When Si-Cl cleavage in Si(SiH$_3$)$_3$-Cl by F⁻ (halogen-etched Si cluster model, aqueous) (4 added explicit waters, c(etchant) = 1 mol/L, along the associative path) is calculated with ωB97M-V/C-PCM//B3LYP-D4 (remark: this method missed its lab check; the change with temperature is unreliable; rough, as its top isn't a saddle), the per-bond log10 TST rate (rate in s⁻¹) for 1 M etchant at T = 80 °C is 6.5.
When the reaction Sr(acac)* + F* → Sr vacancy + SrF(acac)(g) at a top Sr atom (originally bonded to 7 F) on SrF$_2$(111) facet (1.29 nm² surface cell) is calculated with rev-vdW-DF2//r2SCAN+rVV10 (remark: not checked against measurements), the energy required for desorption of the etch product is 5.26 eV.
When the ligand transfer F* + SiCl4 → Cl* + SiFCl3, which hands Cl to a top Al atom (originally bonded to 6 F) on α-AlF3(01-12) at its sixfold site (1.92 nm² cell) is calculated with ωB97M-V//r2SCAN+rVV10 (remark: not checked against measurements), the pre-reaction adsorption energy, negative for a bound state is -0.67 eV, the overall reaction energy, separated reactants to separated products is -0.21 eV, the final-state energy before desorption, relative to the separated reactants is -1.28 eV and the energy change on desorption of the gaseous product is 1.07 eV.
When an In atom (bonded to 5 O at 2.07 to 2.28 Å) in In-Ga-Zn oxide (amorphous, 2:2:1 metal atomic ratio) (sample 2, generated by quenching, no defect introduced) is calculated with r2SCAN with semicore states (remark: such values missed their lab check, which had only other elements; a learned potential made the glass; the sign means little, as η is near 1), the ¹¹⁵In C_Q is 264 MHz.
We ran CCSD(T)//ωB97X-D3(BJ) on the gas-phase dissociative ionization e⁻ + ClO2F → ClO2 + F⁺ + 2 e⁻ (remark: not checked against measurements) and found that its thermochemical threshold at 0 K is 19.43 eV.
When a pair made of As on a lattice site and interstitial H in diamond (C) (charge 0, atom: C with 3 C at 1.49 to 1.55 Å and 1 As at 1.79 Å, 1.8 Å from the defect) is calculated with r2SCAN ΔSCF (remark: such values missed their lab check), the C 1s binding energy shift with respect to the pristine bulk is -1.04 eV, the C 1s initial-state CLS vs. defect-free bulk is -0.77 eV and the ΔE$_B$(C 1s) due to final-state effects (vs. the pristine host) is -0.27 eV.
We ran optB88-vdW//rev-vdW-DF2 on MoO(NH)* → Mo(NH)* + O* on the Mo/N-terminated β-Mo$_2$N(001) surface (remark: this method puts whole depositions too far uphill; the program warned about an electronic state) and found that its Δ$_r$E for separately adsorbed species is 1.59 eV.
When the reaction CoCl* → Co* + Cl* on Co/Si-terminated CoSi(100) precovered with 15.4 Si per nm² (1.17 nm² cell) is calculated with optB88-vdW//rev-vdW-DF2 (remark: the same calculation in rev-vdW-DF2 missed its lab check on clean surfaces' barriers; the surface itself rearranges; the layer rearranges into a higher form than its reference, and a lower one may exist; the top lies below the separated reactants or products), the transition-state energy relative to the adsorbed reactant is -0.06 eV, the reverse activation barrier from the separately adsorbed products is 1.22 eV and the TS energy shift, covered minus clean surface, gas-referenced is -1.27 eV.
We ran optB88-vdW//rev-vdW-DF2 on Al(CH$_3$)$_3$Cl(a) → Al(CH$_3$)$_2$Cl(a) + CH$_3$(a) at the Al-terminated Al$_3$Ta(110) surface (remark: the same calculation in rev-vdW-DF2 missed its lab check; an earlier saddle may be higher) and found that its transition-state energy relative to the adsorbed reactant is 0.36 eV.
We ran r2SCAN with HSE06 band edges on C on the O site in MgAl$_2$O$_4$ spinel (Fd$\bar{3}$m, cubic) (under the most favourable growth conditions for the dopant, Δμ_C = 0 eV and Δμ_O = -5.36 eV relative to the elemental phases) (remark: not checked against measurements) and found that its formation energy at the VBM for charge state +1 is 1.84 eV, its formation energy at the VBM for charge state 0 is 4.93 eV, its formation energy at the VBM for charge state -1 is 9.13 eV, its formation energy at the VBM for charge state -2 is 14.57 eV and its defect formation energy E^f for a mid-gap Fermi level is 4.93 eV.
We ran harmonic transition-state theory on r2SCAN+rVV10//rev-vdW-DF2 on the reaction Al(acac)Cl2* → AlCl2* + acac* on Al/Rh-terminated RhAl(110) (acac: acetylacetonate) (remark: the same calculation in rev-vdW-DF2 missed its lab check on barriers; DFT didn't follow the whole path) and found that its base-10 logarithm of the forward reaction rate constant in s⁻¹ at 200 °C is -0.4, its base-10 logarithm of the forward reaction rate constant in s⁻¹ at 300 °C is 2.5, its base-10 logarithm of the forward reaction rate constant in s⁻¹ at 400 °C is 4.5, its log10 of the reverse rate constant in s⁻¹ at 300 °C, per site at unit coverages is 8.3 and its log10 of the reactive sticking coefficient at 300 °C is -1.0.
We ran ωB97X-D3(BJ) on gaseous GeHI2⁻ (singlet, anion of: diiodogermyl radical) and found that its zero-point energy is 0.224 eV.
When oxygen vacancy in amorphous Ga$_2$O$_3$ (180-atom model no. 5) is calculated with HSE06 (relaxed in HSE06) + transition-state theory with r2SCAN prefactors (remark: a learned potential made the glass; not checked against measurements), the log10 of the defect diffusion coefficient in cm²/s at 100 °C, with the Fermi level at the CBM and trapping at charge 0 is -33.9, the log10 of the defect diffusion coefficient in cm²/s at 200 °C, with the Fermi level at the CBM and trapping at charge 0 is -26.7, the log10 of the defect diffusion coefficient in cm²/s at 300 °C, with the Fermi level at the CBM and trapping at charge 0 is -22.1 and the log10 of the defect diffusion coefficient in cm²/s at 400 °C, with the Fermi level at the CBM and trapping at charge 0 is -18.9.
When an O atom (bonded to 2 In and 1 Zn; 3.19 Å from the defect) at interstitial H (charge -1; as a hydroxyl; nearest metals Zn at 2.6 Å, In at 2.7 Å, In at 2.7 Å, In at 2.8 Å and Zn at 3.0 Å) in In-Ga-Zn oxide (amorphous, 2:1:2 metal atomic ratio) is calculated with r2SCAN (remark: not checked against measurements; a learned potential made the glass; metals trap two of the electrons, and in HSE06 such forms are almost never as stable as charge +1; includes a lasting rearrangement of the glass; without the cell's charged background, about 0.2 eV higher per unit of positive charge; with the core hole its sign may differ), the initial-state ΔBE(O 1s) vs. the O mean in the defect-free film is -0.33 eV and the ΔE$_B$(O 1s, initial state) with respect to the same site in the defect-free cell is 0.05 eV.
When the third intermediate in the aqueous cleavage of the Si-N bond of Si(NH2)2F-NHSiH3 (a cluster model of silicon nitride) by acid hydrolysis with H3O⁺ (2 further explicit waters, etchant at 1 mol/L, associative path; at this point: adduct) is calculated with B3LYP-D4/C-PCM, the silicon–nitrogen separation along the bond to the leaving group is 1.762 Å.
We ran PBEsol on Nd-doped polar orthorhombic HfO$_2$ (Pca2₁) with Nd on 6.25% of cation sites and charge-compensating vacancies on 1.56% of O sites (zero external stress, one special quasi-random Hf$_{30}$Nd$_2$O$_{63}$ cell, domain-wall-free switching with interchange of the spacer and polar layers) (remark: not checked against measurements; another path to the same state is lower) and found that its energy barrier for polarization reversal is 84.6 meV per formula unit.
We ran r2SCAN+rVV10 on V(NMe2)4 adsorbed on bare Cu(111) (coverage 1.14 per nm², intact) and found that its shortest N-Cu bond length between adsorbate and surface is 2.15 Å, its largest Δr(V–N) upon adsorption is 0.114 Å, its largest Δr(C–N) upon adsorption is 0.021 Å and its largest Δr(C–H) upon adsorption is 0.010 Å.
We ran CCSD(T)//ωB97X-D3(BJ) on the gas-phase ligand exchange Al(CH3CH(CH3)O)(CH3)2 + Si2H6 → AlH(CH3)2 + CH3CH(CH3)OSiH2SiH3 (remark: not checked against measurements) and found that its enthalpy change of the reaction at 298 K is 64.1 kJ/mol.
We ran r2SCAN+rVV10 on wurtzite AlN co-doped with Li (8.33% of cation sites) and Hf (16.7% of cation sites) (σ = 0, single SQS configuration, Al$_{36}$Hf$_8$Li$_4$N$_{48}$) (remark: the same calculation in HSE06 missed its lab check) and found that its computed E$_{gap}$ (counting any defect levels) is 2.0 eV.
When a pair made of F on the C site and a Si vacancy in 4H-SiC (4H, charge state 0, S = 1/2, hexagonal C and quasi-cubic Si sites, approximately C1 symmetry) is calculated with DD-PBE0 on HSE06 geometries, the spin population summed over all C atoms is 0.96 electrons, the spin population summed over all F atoms is 0.00 electrons and the spin population summed over all Si atoms is 0.04 electrons.
When perovskite SrTiO3 with 1 Sc for Ti and 1 F for O in 4 formula units (lowest arrangement found, stress-free, space group P1, pseudocubic axes a ≤ b ≤ c, single domain at 0 K and fixed strain) is calculated with PBEsol (remark: the same calculation in r2SCAN+rVV10 missed its lab check; a very soft mode makes the permittivity uncertain along one axis; functionals disagree on how polar it is; the cell is polar, so this may be a frozen ferroelectric's response; omits the quantum motion that keeps real SrTiO3 non-polar), the lowest principal static k-value is 68.2, the intermediate principal static dielectric constant is 75.6 and the largest eigenvalue of the static dielectric tensor is 152.
We ran r2SCAN-D4//ωB97X-D3(BJ) on the gas-phase ion-pair formation e⁻ + In(hmds) → In⁺ + hmds⁻ + e⁻ (hmds: bis(trimethylsilyl)amido) (remark: not checked against measurements) and found that its thermochemical threshold at 0 K is 6.82 eV.
When an ordered monolayer of the phosphonic acid C18H39O3P (R-PO(OH)2 → RPO3H* + H*, R = octadecyl, H* on a surface anion) on adsorbate-free anatase TiO$_2$(101) (5.17 molecules/nm², 2 per cell) is calculated with BEEF-vdW on rev-vdW-DF2 geometries (remark: this kind of calculation missed its lab check; such changes were mostly too negative; protons moved, so the layer isn't quite the equation's product), the work function shift relative to the uncoated surface, from the vacuum potential step in the absence of band bending is -1.40 eV.
When one He atom in amorphous organosilicate dielectric (SiCOH) with a CH$_2$ bridge fraction of 0.25 (model composition Si$_{32}$C$_{16}$O$_{48}$H$_{32}$) (passing through a ring of 7 Si, 1 C and 6 O at one periodic cell's bottleneck, centred 2.03 Å from the nearest atom of the undisturbed structure, closest contact 2.25 Å between He of the gas and O of the glass) is calculated with r2SCAN+rVV10 (remark: not checked against measurements; the glass is a bond-switching model), the activation energy for permeation, from the gas phase to the top of the easiest path through the glass is 0.34 eV, the E$_{TS}$ − E$_{min}$ for diffusion (TS: highest point of the easiest path through the glass, min: lowest-energy site) is 0.38 eV and the ZPVE contribution to the permeation energy barrier is 0.05 eV.